Computed values

We ran ωB97X-D3(BJ) on gaseous HfF(NH3)⁻ (triplet, anion of: amminefluorohafnium) (remark: a ground state's spin is unsure; more diffuse functions might bind the anion more) and found that its q_Hirshfeld(Hf) is -0.20 e, its q_Hirshfeld(F) is -0.34 e, its Hirshfeld charge of the ammine ligand is -0.46 e, its Hirshfeld atomic spin population of hafnium is 1.23, its Hirshfeld atomic spin population of fluorine is 0.01 and its Hirshfeld spin population ρs(NH₃) is 0.76.